Compound  System  Functional  Remark  Segregation energy relative to the film midplane, with E_seg < 0 meaning segregation is favourable [eV per Zn]
Pca2_1 Hf0.5Zr0.5O2 (001) slab in vacuum (6 cation layers)  polar axis c, Hf and Zr in alternate planes, 1×2 cell, with 2 × (OH⁻ added on the positive face and H⁺ added on the negative face), doped with 1 Zn for Hf and 1 O vacancy per 53 Å² cell, dopants in the outermost cation layer at the polarization's positive face  PBEsol on r2SCAN+rVV10 geometries  the same calculation in r2SCAN+rVV10 missed its lab check; the doped film is only metastable; the doped film is only metastable with the dopants in the middle; includes a rearrangement of a face with the dopants in the middle  -0.759